Relaxed structures from a DFT study of a free-standing 1.8 nm thick (10-10) film of Ni2Al3 (P-3m1); 16 atomic layers, both faces Al-terminated

They can include metastable forms, forms that only their symmetry keeps from distorting, and reference structures, such as a clean host or a free molecule. Many lattices were held, and may come from another functional.

A film (16 Al and 10 Ni atoms), relaxed in PBEsol:
26
Lattice="4.0005 0 0 0 4.8657 0 0 0 32.3" pbc="T T F"
Al 2 0.277 7.548
Ni 0 0.651 8.621
Al 0 3.082 8.648
Ni 2 4.111 9.762
Al 2 1.69 9.862
Al 0 4.829 10.935
Ni 2 0.698 12.122
Al 2 3.146 12.114
Al 0 1.706 13.26
Ni 0 4.149 13.252
Al 2 4.852 14.424
Ni 0 0.71 15.566
Al 0 3.151 15.578
Al 2 1.715 16.722
Ni 2 4.155 16.734
Al 0 0.014 17.876
Ni 2 0.717 19.048
Al 2 3.16 19.04
Al 0 1.719 20.186
Ni 0 4.168 20.178
Al 2 0.037 21.365
Al 0 3.175 22.438
Ni 0 0.754 22.538
Al 2 1.784 23.652
Ni 2 4.214 23.679
Al 0 4.589 24.752

A film (16 Al and 10 Ni atoms), relaxed in r2SCAN:
26
Lattice="4.0005 0 0 0 4.8657 0 0 0 32.3" pbc="T T F"
Al 2 0.277 7.558
Ni 0 0.654 8.613
Al 0 3.087 8.651
Ni 2 4.11 9.765
Al 2 1.689 9.857
Al 0 4.828 10.936
Ni 2 0.699 12.118
Al 2 3.149 12.113
Al 0 1.702 13.262
Ni 0 4.143 13.254
Al 2 4.852 14.425
Ni 0 0.712 15.565
Al 0 3.154 15.58
Al 2 1.712 16.72
Ni 2 4.154 16.735
Al 0 0.013 17.875
Ni 2 0.722 19.046
Al 2 3.164 19.038
Al 0 1.717 20.187
Ni 0 4.167 20.182
Al 2 0.037 21.364
Al 0 3.177 22.443
Ni 0 0.756 22.535
Al 2 1.779 23.649
Ni 2 4.212 23.687
Al 0 4.588 24.742
